DFT results

With HSE06 on r2SCAN geometries, we obtain for an O atom (bonded to 1 In, 1 Ga and 1 Zn; to 2 In, 1 Ga and 1 Zn without the defect; 2.86 Å from the defect) at interstitial H (charge -1; as a hydroxyl; nearest metals Ga at 2.4 Å, Zn at 2.5 Å, In at 3.1 Å, Ga at 3.4 Å and Zn at 3.6 Å) in InGaZnO₄ in a low-density amorphous state at 5.53 g/cm³ (remark: such values missed their lab check; a learned potential made the glass; metals trap two of the electrons, and in HSE06 such forms are almost never as stable as charge +1; includes a lasting rearrangement of the glass) a quadrupole coupling C_Q of ¹⁷O of 4.95 MHz.